Calculated properties

According to r²SCAN+rVV10, a C atom (bonded to H, N and 2 C; one of 2 alike) of intact adsorbed SiH3(NiPr2) on bare monoclinic-phase HfO2 (-111) substrate (coverage = 0.76/nm2) (remark: at best metastable, as a reacted form is lower) has a bond length d(C-H) of 1.09 Å, a bond length d(C-N) of 1.50 Å, a lower end of the C–C bond-length range of 1.53 Å, a largest bonded C–C distance of 1.54 Å and a vertical offset Δz from the highest non-H atom of the pre-adsorption surface of 2.2 Å.

At the r²SCAN+rVV10 level, a C atom (in C10H14CuO4; bonded to H, 2 C and Cu) of the adsorbed product of the step Cu(acac)2 → Cu(acac)* + acac* on clean Cu(111) surface (coverage = 1.14/nm2) (remark: the product may have lower forms) shows a bond length d(C-H) of 1.09 Å, a length of the C–C bond of 1.43 Å, a bond length d(C-Cu) of 2.15 Å and a vertical offset Δz from the highest non-H atom of the pre-adsorption surface of 3.2 Å.

According to r²SCAN+rVV10, a C atom (bonded to 3 H and C; one of 6 alike) of intact adsorbed Mo(NtBu)2(NMe2)2 on F-terminated amorphous SiO2 (4.1 F nm⁻²) (coverage = 0.69/nm2) (remark: one small patch, and a learned potential made the glass; the surface is metastable, as it has a lower form) has a bond length d(C-H) of 1.09 Å, a length of the C–C bond of 1.53 Å and a vertical offset Δz from the highest non-H atom of the pre-adsorption surface of 2.5 Å.